Calculated properties

compound & symmetry & theory & remark & HSE06-calculated average altermagnetic (AM) splitting of opposite-spin bands [eV] \\
\hline
CaGd4O7 & P-1 & a test of r2SCAN's magnetic order (no splitting calculated) & not an altermagnet & 0.000 \\
V$_2$F$_7$ & #15 & HSE06 & - & 0.025 \\
mcbirneyite (copper(II) orthovanadate) & - & a test of r2SCAN+rVV10's magnetic order (no splitting calculated) & not an altermagnet & 0.000 \\
LaMoO$_3$ & #62 & a study of an altermagnet's splitting in HSE06 (with r2SCAN+U's k-mesh correction) & from a coarse k-mesh & 0.011 \\
CoOF (cobalt oxyfluoride) & #4 & HSE06 & - & 0.0377 \\
Co(OH)2 & C2/m & a test of r2SCAN+U+rVV10's magnetic order (no splitting calculated) & not an altermagnet & 0.000 \\
Y$_3$VO$_6$ & #148 & a test of r2SCAN+U's magnetic order (no splitting calculated) & not an altermagnet & 0.000 \\
SrLaO2(O2) & Cm & a test of r2SCAN's magnetic order (no splitting calculated) & not an altermagnet & 0.000 \\
Sr$_2$CuO$_3$ (distrontium cuprate) & #71 & a test of r2SCAN+U's magnetic order (no splitting calculated) & not an altermagnet & 0.000 \\
Mn$_3$TeO$_6$ (manganese orthotellurate) & #148 & a test of r2SCAN+U's magnetic order (no splitting calculated) & not an altermagnet & 0.000 \\
Eu$_2$MgH$_6$ & #164 & a test of r2SCAN's magnetic order (no splitting calculated) & not an altermagnet & 0.000 \\
monoclinic Mo$_9$O$_{26}$ & #13 & a test of r2SCAN+U's magnetic order (no splitting calculated) & not an altermagnet & 0.000 \\
KYMnWO6 & P21 & a test of r2SCAN's magnetic order (no splitting calculated) & not an altermagnet & 0.000 \\
Ce$_2$AlVO$_6$ & #14 & a test of r2SCAN+U's magnetic order (no splitting calculated) & not an altermagnet & 0.000 \\
SrLaMnSbO6 & Pc & a test of r2SCAN's magnetic order (no splitting calculated) & not an altermagnet, but too close in energy to one to be ranked & 0.000 \\
CoGa2O4 & Fd-3m & a test of r2SCAN's magnetic order (no splitting calculated) & not an altermagnet & 0.000 \\
CaV$_4$O$_6$ & #11 & a test of r2SCAN+U's magnetic order (no splitting calculated) & not an altermagnet & 0.000 \\
Ca$_7$CuPt$_2$O$_{12}$ & #5 & a test of r2SCAN+rVV10's magnetic order (no splitting calculated) & not an altermagnet & 0.000 \\
Ni$_2$O(SO$_4$) & #141 & HSE06 & - & 0.120 \\
β-Sr2CrO4 & Pna21 & HSE06 & - & 0.0008 \\
SnV$_6$O$_{12}$ & #2 & a test of r2SCAN+U's magnetic order (no splitting calculated) & not an altermagnet & 0.000 \\
double perovskite LiSm$_2$OsO$_6$ & - & HSE06 & - & 0.0185 \\
rhombohedral bismuth ferrite & #161 & a study of an altermagnet's splitting in HSE06 (with r2SCAN's k-mesh correction) & from a coarse k-mesh & 0.057 \\
CuMnO2 & C2/m & a test of r2SCAN+U's magnetic order (no splitting calculated) & not an altermagnet & 0.000 \\
YMoO3 & Pnma & HSE06 & - & 0.015 \\
SrMn$_2$F$_6$ & #60 & a test of r2SCAN+U's magnetic order (no splitting calculated) & not an altermagnet, but too close in energy to one to be ranked & 0.000 \\